{"compound": "hexagonal rubidium graphite", "space_group": "P6/mmm, No. 191", "system": "+3% biaxial strain parallel to (0001)", "method": "CHGNet 0.3.0 (machine-learned potential)", "remark": "doubtful: it relaxed to a cell whose proportions differ from the given one's by over 8%", "volume [Å³ per atom]": 15.7}
{"compound": "monoclinic Ba₃Cd₂Sb₄", "space_group": "C2/m, No. 12", "system": "ε_[010] = -1%, uniaxial", "method": "WC", "energy relative to the unstrained cell [meV/atom]": 0.473, "uniaxial stress, positive in tension [GPa]": -0.397}
{"compound": "rhombohedral Ti₂CN", "space_group": "R3̄m, No. 166", "system": "+2% biaxial strain parallel to (0001)", "method": "PET-OMAD-S (machine-learned potential)", "energy relative to the unstrained cell [meV/atom]": 11.91, "mean in-plane stress, positive in tension [GPa]": 9.629}
{"compound": "RuCoNi2Ge4", "space_group": "Pm", "method": "MACE-MPA-0 (machine-learned potential)", "lowest optical phonon at the zone centre (negative if imaginary) [cm⁻¹]": 70.72}
{"compound": "monoclinic PbCd₃Se₂Te₂", "space_group": "Pm, No. 6", "system": "-0.8% biaxial strain parallel to (010)", "method": "PBE", "longest distance from Te to its first shell of neighbours [Å]": 3.129, "strain normal to the (010) plane [%]": 0.799}
{"compound": "Zn2SnGeO6", "space_group": "R3", "method": "GW (G₀W₀@PBE)", "calculated smallest direct gap [eV]": 3.291}
{"compound": "trigonal Si₃C", "space_group": "P3m1, No. 156", "system": "+0.8% biaxial strain parallel to (0001)", "method": "r2SCAN", "density of states within about 0.4 eV of the Fermi level [states/eV per atom]": 0.146, "energy relative to the unstrained cell [meV/atom]": 1.444, "mean in-plane stress, positive in tension [GPa]": 1.959}
{"compound": "trigonal Mg₂ZnO₃", "space_group": "P3̄m1, No. 164", "method": "r2SCAN", "calculated smallest direct gap [eV]": 3.782}